Simulation summary

Within LDA, a (0001) film of Ge3N4 (about 8 Å thick, with P for the outermost N) is found to have an EA of 5.0 eV.

The (100) surface of InGa2Al2P5 [I-4m2] (3.9 Å film) was studied in LDA, where its EA equals 4.0 eV.

The (100) surface plane of Cs2OsO2Cl4 [I4/mmm, no. 139] (10.8 Å thick film) was studied in r²SCAN, where its EA equals 4.5 eV.

Within HSE12, the (0001) surface plane of Ca-Au-Zn compound CaAu3Zn3 [P63/m, no. 176] (4.2 Å thick film) (remark: doubtful) is found to have an EA of 3.3 eV.

The (010) surface plane of Pb4SnS4Se [Cm, no. 8] (8.4 Å thick film) was studied in HSE03, where its EA equals 3.1 eV.

Within HSE06, the (001) surface plane of potassium mercury chloride K2HgCl4 [C2/m, no. 12] (13.8 Å thick film) is found to have an EA of 2.7 eV.

Within HSE06, the (010) surface plane of barium strontium magnesium arsenide BaSrMgAs2 [Cmc21, no. 36] (17.3 Å thick film) is found to have an EA of 1.6 eV.

Within r²SCAN, the (010) surface plane of potassium chloride KCl2 [C2/m, no. 12] (8.7 Å thick film) is found to have an EA of 4.1 eV.